First-principles data

formula & symmetry & system & method & remark & result \\
\hline
(010) monoclinic Ba4Sr2Ca3 surface & C2/m, #12 & 4.7 Å slab & HSE06 & doubtful & density of states within about 0.2 eV of the Fermi energy 1.389 states/eV per atom \\
(100) tetragonal SrScPd2Al surface & I-4m2, #119 & 8.5 Å slab & r²SCAN+D3(BJ)-ATM & doubtful & density of states within about 0.2 eV of the Fermi energy 0.721 states/eV per atom \\
Co5NiGa6 & - & thin (010)-oriented layer, roughly 12 Å in thickness, a {110} face of the cubic parent, outermost cobalt substituted with iron & HSE06 & - & density of states within about 0.2 eV of the Fermi energy 0.223 states/eV per atom; spin polarization near E_F 14.12 %; maximum spin magnetic moment on a single atom 2.912 Bohr magnetons \\
(11-20) rhombohedral VSnO2 surface & R-3m, #166 & 4.6 Å slab & PBEsol & - & density of states within about 0.2 eV of the Fermi energy 0.468 states/eV per atom; spin polarization near E_F 90.85 %; maximum spin magnetic moment on a single atom 1.590 Bohr magnetons \\
(010) orthorhombic Pd2In surface & Pnma, #62 & 6.3 Å slab & HSE06 & - & density of states within about 0.2 eV of the Fermi energy 0.300 states/eV per atom \\
(11-20) trigonal Ir2Cu3Al3 surface & P3m1, #156 & 6.2 Å slab & r²SCAN & - & density of states within about 0.2 eV of the Fermi energy 0.404 states/eV per atom \\
Ba4CaZn & - & thin (101)-oriented layer, about 8 Å thick, orientation given in the ordered crystal's axes, with strontium in place of the outermost barium & r²SCAN & - & density of states within about 0.2 eV of the Fermi energy 1.564 states/eV per atom \\
La3IrNi2Sn3 & P-62m & (10-10) surface, 6.4 Å film & BEEF-vdW & - & density of states within about 0.2 eV of the Fermi energy 0.776 states/eV per atom \\
tetragonal Ti4TaN4 & I4/m, #87 & - & HISS & - & density of states within about 0.2 eV of the Fermi energy 0.266 states/eV per atom \\
PtHg & P4/mmm & (110) surface, 12.6 Å film & r²SCAN+rVV10 & doubtful & density of states within about 0.2 eV of the Fermi energy 0.339 states/eV per atom \\
(110) tetragonal HfPd2Au surface & P4/mmm, #123 & 12.1 Å slab & BLYP & - & density of states within about 0.2 eV of the Fermi energy 0.411 states/eV per atom \\
MgCoGe & P4/nmm & (100) surface, 5.8 Å film & r²SCAN+rVV10 & - & density of states within about 0.2 eV of the Fermi energy 0.815 states/eV per atom \\